Calculated properties

| Compound | Symmetry | System | Functional | Remark | Result | observed |
|---|---|---|---|---|---|---|
| TiBiRu2O6 | R3, rhombohedral | - | PBE | - | D(E) averaged from about 0.2 eV below to about 0.2 eV above E_F 0.521 states/eV per atom; spin polarization near E_F -72.01 %; maximum spin magnetic moment on a single atom 0.390 μB | - |
| θ-TaN | - | - | PBE | - | D(E) averaged from about 0.2 eV below to about 0.2 eV above E_F 0.035 states/eV per atom; Hill-averaged shear modulus G_H 239.7 GPa; Young's modulus (Voigt–Reuss–Hill average) 582.1 GPa; elastic constant C11 634.3 GPa; elastic constant C12 203.4 GPa; elastic constant C13 144.8 GPa | TaN (hcp): Young's modulus 575.6 GPa |
| ZrTiN2 | P-6m2 | +1.5% biaxial strain in the (0001) plane | r²SCAN | - | D(E) averaged from about 0.2 eV below to about 0.2 eV above E_F 0.268 states/eV per atom; strain energy per atom 8.868 meV per atom; average of the two in-plane principal stresses (tension taken as positive) 9.031 GPa | - |
| ZrWSi2 | Pmmm, orthorhombic | - | LDA | - | D(E) averaged from about 0.2 eV below to about 0.2 eV above E_F 0.558 states/eV per atom; average Fermi velocity 5.427 10⁵ m/s | - |
| WNbAl6 | C2/m, monoclinic | at 8 GPa | r²SCAN | - | D(E) averaged from about 0.2 eV below to about 0.2 eV above E_F 0.365 states/eV per atom | - |
| ZrMoN2 | P-3m1, trigonal | -4.5% biaxial strain in the (0001) plane | LAK | - | D(E) averaged from about 0.2 eV below to about 0.2 eV above E_F 0.248 states/eV per atom | - |
| HfMnGe | P-62m, hexagonal | +0.75% uniaxial strain along [0001] | r²SCAN | - | D(E) averaged from about 0.2 eV below to about 0.2 eV above E_F 0.336 states/eV per atom; spin polarization near E_F 44.89 %; maximum spin magnetic moment on a single atom 3.093 μB | - |
| Cr2ZrTiN4 | Pmm2, orthorhombic | - | PBEsol | - | D(E) averaged from about 0.2 eV below to about 0.2 eV above E_F 0.262 states/eV per atom; spin polarization near E_F -52.77 %; maximum spin magnetic moment on a single atom 2.244 μB | - |
| SiSeI2 | C2/m, monoclinic | - | rev-vdW-DF2 | - | D(E) averaged from about 0.2 eV below to about 0.2 eV above E_F 0.428 states/eV per atom | - |
| Cu2Mn2AsP | P4mm, tetragonal | - | r²SCAN | not the ground state | D(E) averaged from about 0.2 eV below to about 0.2 eV above E_F 0.486 states/eV per atom; spin polarization near E_F 1.61 %; maximum spin magnetic moment on a single atom 3.248 μB | - |
| TiFe | Pm-3m | - | PBEsol | doubtful | D(E) averaged from about 0.2 eV below to about 0.2 eV above E_F 0.297 states/eV per atom | - |
| GaB3N2As2 | Cm, monoclinic | - | r²SCAN+D3(BJ) | - | D(E) averaged from about 0.2 eV below to about 0.2 eV above E_F 0.129 states/eV per atom | - |